[HISS] cubic ZnS, Ge incorporated on the Zn sublattice, total spin moment of 0 μB in the +2 charge state and 1 μB in the +1 charge state (remark: this method missed its lab check): (+/2+) double donor level above the valence band = 2.07 eV, (+/2+) double donor level below the conduction band = 1.85 eV
[DFT-HSE06] AlN, complex of Zn incorporated on the Al sublattice and Ga incorporated on the Al sublattice, charge +1, spin 1, about Cs symmetry, nucleus: Ga with 4 N at 1.92 to 1.98 Å, part of the defect, 4.93 Å from the atom with the most spin (remark: the isotropic part lacks core polarization): principal value of A(⁶⁹Ga) closest to zero = -39.8 MHz, intermediate-magnitude principal value of the ⁶⁹Ga hyperfine tensor = -43.3 MHz, gallium-69 hyperfine parameter along the principal axis of strongest coupling = -44.2 MHz
[r²SCAN with semicore states] amorphous Ga-Zn oxide (Ga:Zn = 5:1), O atom (bonded to 3 Ga at 1.85 to 1.92 Å), defect-free, quenched sample 6 (remark: such values missed their lab check; a learned potential made the glass): ¹⁷O QCC (C_Q) = 5.44 MHz
[PBEsol ΔSCF on r²SCAN+rVV10 geometries] Ru(0001) slab with an ordered (2×2) overlayer of O adatoms in threefold hcp positions (¼ monolayer), surface Ru atom (bonded to O and 9 Ru, and to S of the adsorbate; 1.1 Å below the adsorbate-free surface's top heavy atom; one of 3 alike) beside adsorbed atomic S, θ = 0.99 nm⁻²: Ru 3d5/2 binding energy (referenced to the Fermi level, calibrated to one measured line) = 280.19 eV, ΔEB(Ru 3d5/2) relative to the substrate line = 0.20 eV
[DFT-r2SCAN] cerium-doped cubic SrTiO3 (space group Pm-3m), 12.5% Ti-site substitution, 2.1×10²¹ cm⁻³, periodic charge-neutral doping, pristine r2SCAN lattice constants, SOC not included (remark: the same calculation in HSE06 missed its lab check; forms that distort the whole host were lower; other states lie between the host-like edges): computed Δ(EC − EV) on doping for the host-like band edges = 0.164 eV
[DFT-HSE06] Si, complex of Li at an interstitial site and a Si vacancy, charge +1, spin 1, about C3v symmetry, nucleus: Si with 3 Si at 2.32 to 2.35 Å and 1 Li at 2.48 Å, with the most spin, mean of 3 alike (remark: the isotropic part lacks core polarization): smallest-magnitude principal value of the ²⁹Si hyperfine tensor = -20.4 MHz, intermediate-magnitude principal value of the ²⁹Si hyperfine tensor = -21.1 MHz, largest-magnitude principal component of A(²⁹Si) = -93.4 MHz
[DD-PBE0 on HSE06 geometries] h-BN, complex of Be incorporated on the B sublattice and Be incorporated on the B sublattice, at the measured lattice, charge 0, spin 1, about C1 symmetry, nucleus: B with 3 N at 1.40 to 1.47 Å, 3.13 Å from the atom with the most spin: isotropic ¹¹B hyperfine coupling constant = -11.8 MHz, ¹¹B anisotropic hyperfine constant b (A∥ = a + 2b) = -1.82 MHz, e²qQ/h for ¹¹B = 3.68 MHz, ∫(ρ↑ − ρ↓) dV over the atom's Voronoi cell = -0.020 electrons
[HSE06+rVV10 on r²SCAN+rVV10 geometries] lone hafnium atom on a free-standing one-layer 1T-HfSe2 membrane with one missing Se atom in the top face (remark: the same calculation in r2SCAN+rVV10 missed its lab check; may not be converged): ETS − E_free atom for penetration through the sheet = -3.07 eV, relative energy of the pass-through transition state (zero: adatom on pristine sheet) = 1.43 eV
[r²SCAN with half a core hole] amorphous In-Ga-Zn oxide (In:Ga:Zn = 2:3:1), O atom (neighbours Ga at 1.97 Å (which has 5 O), Ga at 2.02 Å (5 O), In at 2.29 Å (6 O), In at 2.31 Å (6 O)), defect-free, quenched sample 2, rearranged to a lower form, 1 eV broadening, energy scale calibrated to ZnO's measured peak (remark: not checked against measurements; a learned potential made the glass): O K-edge absorption cross section at the 1st of 3 peaks = 1.67 Mb, maximum cross-section σ_max of O K-edge absorption peak 2 of 3 = 0.91 Mb, maximum cross-section of the 3rd of 3 peaks in the O K-edge absorption spectrum = 0.72 Mb
[DFT-HSE06] Ge dangling bond (backed by two Ge and one Si) with B in place of the Ge near the interface of SiO2 on relaxed Si0.25Ge0.75(001), 0.5 Å from interface 2 on the Si0.25Ge0.75 side (remark: one site in one model; one charge is only metastable; this method missed its lab check): thermodynamic charge transition level ε(+2/+1) referenced to the Si0.25Ge0.75 valence band maximum = -0.30 eV, thermodynamic charge transition level ε(+2/0) referenced to the Si0.25Ge0.75 valence band maximum = -1.50 eV, thermodynamic charge transition level ε(+1/0) referenced to the Si0.25Ge0.75 valence band maximum = -2.70 eV
[r²SCAN on HSE06 geometries] corundum (Al2O3), Ir at an interstitial site, charge 0, spin 1/2, about C1 symmetry, nucleus: Al with 5 O at 1.80 to 2.02 Å, 2.4 Å from the atom with the most spin (remark: this charge is never the stable one; the sign means little, as η is near 1): quadrupole coupling constant CQ(²⁷Al) = 6.89 MHz
[DFT-r2SCAN] an O vacancy with added NH near the interface of monoclinic HfO2(001) on amorphous SiO2, 6.2 Å into the amorphous SiO2 from interface 1 (remark: one site in one model; not checked against measurements): binding energy (positive if bound) relative to a free NH radical, charge 0 before and after = 5.89 eV, binding energy (positive if bound) relative to a free NH radical (Fermi level at mid-gap of monoclinic HfO2) = 5.89 eV, binding energy (positive if bound) relative to a free NH radical (Fermi level at the CBM of monoclinic HfO2) = 5.89 eV
[r²SCAN+rVV10] Cl-covered Si0.5Ge0.5(100) surface (2×1, 1 Cl on each dimer atom), etch step H(g) → H (on the site's neighbour Ge), with the surface's Si-Ge parted (the first reaction of H• near the Si-Ge back bond of (*Ge)2SiCl2; once the site has reacted with 1 Cl2), near the site: one Ge that starts bonded to Si at 2.37, Si at 2.39, Si at 2.42 and Ge at 2.47 Å, 1.22 nm² cell (remark: includes the strain of a crowded layer; one random arrangement of the alloy; the saddle may be that of another motion): outward dipole moment of the cell at the TS relative to the unreacted surface = 0.01 e Å, Hirshfeld atomic charge q(Ge) of the reacting atom at the TS = -0.02 e, Hirshfeld atomic charge q(H) of the reacting atom at the TS = -0.02 e
[HSE06 on r²SCAN+rVV10 geometries] Mg-Sn co-doped wurtzite GaN with 16.7% Mg and 16.7% Sn on the cation sites, cell relaxed to zero stress, single Ga32Mg8Sn8N48 SQS, all units switched together via the layered hexagonal phase: computed VBM–CBM gap (at the transition state) = 1.74 eV
[DFT-HSE06] GaAs, complex of a Ga vacancy defect and an As-on-Ga antisite defect, total spin moment of 2 μB in the +1 charge state and 1 μB in the 0 charge state (remark: the same atoms are lower as another defect; the spin is unsure; such energies were too low in their lab check): vertical emission energy for radiative electron capture at charge state +1 = 1.08 eV, vertical excitation energy from the VBM to the defect level, initial charge state +1 = 0.27 eV
[transition-state theory on RPBE] single Co adatom on Al(111) with 0.25 ML Mn substituted into the top layer (remark: not checked against measurements; a lower route may have been missed; a lower site may have been missed; the adatom is metastable, as it's lower once it enters or rearranges the surface; the adatom is partly embedded, or the surface buckles under it; functionals disagree on its spin; the added element's arrangement is assumed; the prefactor is assumed, and may be tenfold off; only a scale, as the barrier is under 3 kT): Γex per path for adatom exchange with a surface atom at 400 °C = 8.3e+11 s⁻¹